We ran G₀W₀@r2SCAN + r2SCAN relaxation energies on Ag on B's site in zinc-blende BP [F-43m] (remark: less sure for a partly filled d or f shell; not converged with the cell's size; not checked against measurements) and found that its (+1/0) charge transition level above the VBM is 0.71 eV and its (0/−1) charge transition level above the VBM is 1.19 eV.
When a bismuth-for-scandium substitution (BiSc) in ordered Sc0.125Al0.875N [Cm] (ordered alloy) is calculated with G₀W₀@r2SCAN + r2SCAN relaxation energies (remark: spin-orbit coupling matters here, and is left out; the host's gap may be too narrow; not converged with the cell's size; not checked against measurements), the (+2/+1) charge transition level above the VBM is 2.40 eV, the (+1/0) charge transition level above the VBM is 3.04 eV and the (0/−1) charge transition level above the VBM is 5.22 eV.
We ran DFT-HSE06 on Na on Ba's site in rhombohedral BaTiO3 [R3m] (remark: the host's gap is unsure; not checked against measurements) and found that its (+1/−1) charge transition level above the VBM is 0.84 eV and its (+1/−1) charge transition level below the CBM is 3.32 eV.
We ran DFT-HSE06 on Nb substitutional at the Sn site of freestanding single-layer 1T-SnS2 (remark: such values missed their lab check) and found that its (+1/0) charge transition level above the VBM is 1.20 eV, its (+1/0) charge transition level below the CBM is 1.32 eV, its (+1/0) transition level referenced to vacuum is -6.24 eV, its (0/−1) charge transition level above the VBM is 2.00 eV, its (0/−1) charge transition level below the CBM is 0.52 eV and its (0/-1) transition level referenced to vacuum is -5.44 eV.
When a platinum-for-zinc substitution (PtZn) in zinc blende ZnS [F-43m] is calculated with r2SCAN with HSE06 band edges (remark: spin-orbit coupling matters here, and is left out; less sure for a partly filled d or f shell; the host's gap may be too narrow), the (+1/0) charge transition level above the VBM is 0.92 eV, the (+1/0) charge transition level below the CBM is 2.46 eV, the (0/−1) charge transition level above the VBM is 2.00 eV, the (0/−1) charge transition level below the CBM is 1.38 eV, the (−1/−2) charge transition level above the VBM is 2.80 eV and the (−1/−2) charge transition level below the CBM is 0.58 eV.
We ran DFT-r2SCAN on a pair made of the carbon interstitial and a substitutional aluminum atom (C_i–Al_Si) in diamond cubic silicon (total magnetization (μB): 1 for q = 0, 0 for q = -1, metastable minimum for q = 0) (remark: this method missed its lab check) and found that its (0/−1) charge transition level above the VBM is 0.44 eV and its (0/−1) charge transition level below the CBM is 0.34 eV.
When a zirconium-for-cadmium substitution (ZrCd) in ordered Mg0.75Cd0.25Te [P-43m] (ordered alloy) is calculated with r2SCAN+rVV10 with HSE06 band edges (remark: spin-orbit coupling matters here, and is left out; less sure for a partly filled d or f shell; the host's gap may be too narrow), the (+2/+1) charge transition level above the VBM is 1.11 eV, the (+2/+1) charge transition level below the CBM is 1.64 eV, the (+1/0) charge transition level above the VBM is 1.95 eV and the (+1/0) charge transition level below the CBM is 0.80 eV.
We ran DD-r2SCAN on C on Si's site next to a vacancy of Si in 4H-SiC [P63mc] (on the hexagonal site of Si and the quasi-cubic site of Si, net spin 2 μB at charge 0 and 3 μB at charge -1, in a metastable form at charge 0) (remark: may be a broken-symmetry spin state; the spin is unsure) and found that its (0/−1) charge transition level above the VBM is 1.51 eV and its (0/−1) charge transition level below the CBM is 1.99 eV.
When a gold-for-lanthanum substitution (AuLa) in rhombohedral perovskite lanthanum aluminate is calculated with DFT-HSE06 (remark: spin-orbit coupling matters here, and is left out; less sure for a partly filled d or f shell; r2SCAN misplaces the host's 4f levels; a lower state may be missing; the host's gap may be too narrow), the (+1/0) charge transition level above the VBM is 0.56 eV, the (+1/0) charge transition level below the CBM is 4.91 eV, the (0/−2) charge transition level above the VBM is 1.72 eV and the (0/−2) charge transition level below the CBM is 3.76 eV.
We ran DD-r2SCAN on Ca on Ga's site next to Ge on Ga's site in wurtzite GaN [P63mc] (in its lowest form at each charge) (remark: its two charges lie on unlike sites or axes; not checked against measurements) and found that its (+1/0) charge transition level above the VBM is 0.47 eV, its pressure dependence of the (+1/0) level above EV, d(ET − EV)/dP is -3 meV/GPa and its d[EC − ε(+1/0)]/dP is 40 meV/GPa.
We ran DD-r2SCAN on a substitutional lithium atom (LiC) in C (carbon) [Fd-3m] (spin state with total moment 3 μB for defect charge 0 and 2 μB for defect charge -1) (remark: the spin is unsure) and found that its (0/−1) charge transition level above the VBM is 2.55 eV and its (0/−1) charge transition level below the CBM is 3.03 eV.
When a silver-for-indium substitution (AgIn) in zinc blende indium phosphide (most favourable atomic arrangement for each defect charge) is calculated with DFT-HSE06, the (0/−1) charge transition level above the VBM is 0.32 eV, the pressure dependence of the (0/-1) level above EV, d(ET − EV)/dP is -1 meV/GPa and the d[EC − ε(0/-1)]/dP is 89 meV/GPa.
When a niobium-for-germanium substitution (NbGe) in argutite (germanium dioxide) is calculated with DD-RSH-CAM (remark: less sure for a partly filled d or f shell; the host's gap may be too wide; this method missed its lab check), the (+1/0) charge transition level above the VBM is 3.71 eV and the (+1/0) charge transition level below the CBM is 1.48 eV.
We ran DFT-r2SCAN on a pair made of a zinc-for-indium substitution and a molybdenum-for-indium substitution (ZnIn–MoIn) in cubic indium oxide (most favourable atomic arrangement for each defect charge) (remark: not checked against measurements) and found that its (+2/+1) charge transition level above the VBM is 1.46 eV, its pressure dependence of the (+2/+1) level above EV, d(ET − EV)/dP is -12 meV/GPa and its d[EC − ε(+2/+1)]/dP is 45 meV/GPa.
We ran HISS on a pair made of the hydrogen interstitial and a boron-for-aluminum substitution (H_i–B_Al) in 2H-aluminum nitride (total magnetization (μB): 1 for q = 0, 0 for q = -1, metastable minimum for q = 0) (remark: one charge is never the lowest (negative U); this method missed its lab check) and found that its (0/−1) charge transition level above the VBM is 2.41 eV and its (0/−1) charge transition level below the CBM is 4.20 eV.
We ran DD-r2SCAN on a vanadium-for-gallium substitution in β-gallium oxide (Ga sublattice position coordinated by 6 O atoms, mean separation 2.00 Å, total spin magnetization 0 μB (charge state +2), 1 μB (charge state +1), metastable state of the +2 defect) and found that its (+2/+1) charge transition level above the VBM is 1.38 eV and its (+2/+1) charge transition level below the CBM is 4.16 eV.